{"formula": "gaseous Hf(OH)3", "case": "name: trihydroxohafnium", "xc": "ωB97M-V//ωB97X-D3(BJ)", "Hf 5d character of the orbital vacated on vertical ionization [%]": 52, "Hf 6s character of the orbital vacated on vertical ionization [%]": 42, "fraction of the vertically ionized orbital outside the occupied free-atom shells [%]": 5, "√⟨r²⟩ of the orbital emptied upon vertical ionization [angstrom]": 1.7}
{"formula": "gaseous Hf(MeCp)2Me", "case": "name: methylbis(methylcyclopentadienyl)hafnium", "xc": "ωB97M-V//ωB97X-D3(BJ)", "Hf 5d character of the orbital vacated on vertical ionization [%]": 68, "Hf 6s character of the orbital vacated on vertical ionization [%]": 14, "C 2p character of the orbital vacated on vertical ionization [%]": 13, "√⟨r²⟩ of the orbital emptied upon vertical ionization [angstrom]": 1.8}
{"formula": "gaseous HfCp(NMe2)2", "case": "name: (cyclopentadienyl)bis(dimethylamido)hafnium", "xc": "ωB97M-V//ωB97X-D3(BJ)", "Hf 5d character of the orbital vacated on vertical ionization [%]": 64, "Hf 6s character of the orbital vacated on vertical ionization [%]": 24, "C 2p character of the orbital vacated on vertical ionization [%]": 6, "fraction of the vertically ionized orbital outside the occupied free-atom shells [%]": 4, "√⟨r²⟩ of the orbital emptied upon vertical ionization [angstrom]": 1.8}
{"formula": "gaseous Hf(NMe2)2(NEtMe)", "case": "name: bis(dimethylamido)(ethylmethylamido)hafnium", "xc": "ωB97M-V//ωB97X-D3(BJ)", "Hf 5d character of the orbital vacated on vertical ionization [%]": 53, "Hf 6s character of the orbital vacated on vertical ionization [%]": 35, "fraction of the vertically ionized orbital outside the occupied free-atom shells [%]": 7, "√⟨r²⟩ of the orbital emptied upon vertical ionization [angstrom]": 1.8}
{"formula": "gaseous HfCp2H", "case": "name: bis(cyclopentadienyl)hydridohafnium", "xc": "ωB97M-V//ωB97X-D3(BJ)", "Hf 5d character of the orbital vacated on vertical ionization [%]": 68, "C 2p character of the orbital vacated on vertical ionization [%]": 13, "Hf 6s character of the orbital vacated on vertical ionization [%]": 13, "fraction of the vertically ionized orbital outside the occupied free-atom shells [%]": 4, "√⟨r²⟩ of the orbital emptied upon vertical ionization [angstrom]": 1.8}
{"formula": "gaseous HfCpF2", "case": "name: (cyclopentadienyl)difluorohafnium", "xc": "ωB97M-V//ωB97X-D3(BJ)", "Hf 5d character of the orbital vacated on vertical ionization [%]": 60, "Hf 6s character of the orbital vacated on vertical ionization [%]": 30, "C 2p character of the orbital vacated on vertical ionization [%]": 4, "fraction of the vertically ionized orbital outside the occupied free-atom shells [%]": 5, "√⟨r²⟩ of the orbital emptied upon vertical ionization [angstrom]": 1.7}
{"formula": "gaseous Hf(NEtMe)3", "case": "name: tris(ethylmethylamido)hafnium", "xc": "ωB97M-V//ωB97X-D3(BJ)", "Hf 5d character of the orbital vacated on vertical ionization [%]": 51, "Hf 6s character of the orbital vacated on vertical ionization [%]": 32, "fraction of the vertically ionized orbital outside the occupied free-atom shells [%]": 8, "√⟨r²⟩ of the orbital emptied upon vertical ionization [angstrom]": 1.8}
{"formula": "gaseous HfCl2(OtBu)", "case": "name: (tert-butoxo)dichlorohafnium", "xc": "ωB97M-V//ωB97X-D3(BJ)", "Hf 5d character of the orbital vacated on vertical ionization [%]": 60, "Hf 6s character of the orbital vacated on vertical ionization [%]": 34, "fraction of the vertically ionized orbital outside the occupied free-atom shells [%]": 6, "√⟨r²⟩ of the orbital emptied upon vertical ionization [angstrom]": 1.6}
{"formula": "gaseous HfF(NMe2)2", "case": "name: bis(dimethylamido)fluorohafnium", "xc": "ωB97M-V//ωB97X-D3(BJ)", "Hf 5d character of the orbital vacated on vertical ionization [%]": 57, "Hf 6s character of the orbital vacated on vertical ionization [%]": 38, "fraction of the vertically ionized orbital outside the occupied free-atom shells [%]": 4, "√⟨r²⟩ of the orbital emptied upon vertical ionization [angstrom]": 1.7}
{"formula": "gaseous HfI2", "case": "name: hafnium diiodide", "xc": "ωB97M-V//ωB97X-D3(BJ)", "remark": "spin-contaminated", "Hf 5d character of the orbital vacated on vertical ionization [%]": 48, "Hf 6s character of the orbital vacated on vertical ionization [%]": 46, "fraction of the vertically ionized orbital outside the occupied free-atom shells [%]": 5, "√⟨r²⟩ of the orbital emptied upon vertical ionization [angstrom]": 1.7}
{"formula": "gaseous Hf(MeCp)Me", "case": "name: methyl(methylcyclopentadienyl)hafnium", "xc": "ωB97M-V//ωB97X-D3(BJ)", "remark": "spin-contaminated", "Hf 5d character of the orbital vacated on vertical ionization [%]": 52, "Hf 6s character of the orbital vacated on vertical ionization [%]": 42, "√⟨r²⟩ of the orbital emptied upon vertical ionization [angstrom]": 1.8}
{"formula": "gaseous Hf(NMe2)2(OMe)", "case": "name: bis(dimethylamido)(methoxo)hafnium", "xc": "ωB97M-V//ωB97X-D3(BJ)", "Hf 5d character of the orbital vacated on vertical ionization [%]": 58, "Hf 6s character of the orbital vacated on vertical ionization [%]": 36, "√⟨r²⟩ of the orbital emptied upon vertical ionization [angstrom]": 1.8}
{"formula": "gaseous Hf(NH3)", "case": "name: amminehafnium", "xc": "ωB97M-V//ωB97X-D3(BJ)", "Hf 5d character of the orbital vacated on vertical ionization [%]": 91, "fraction of the vertically ionized orbital outside the occupied free-atom shells [%]": 7, "√⟨r²⟩ of the orbital emptied upon vertical ionization [angstrom]": 1.5}
{"formula": "gaseous Hf(NMe2)2(OH)", "case": "name: bis(dimethylamido)(hydroxo)hafnium", "xc": "ωB97M-V//ωB97X-D3(BJ)", "Hf 5d character of the orbital vacated on vertical ionization [%]": 58, "Hf 6s character of the orbital vacated on vertical ionization [%]": 37, "√⟨r²⟩ of the orbital emptied upon vertical ionization [angstrom]": 1.8}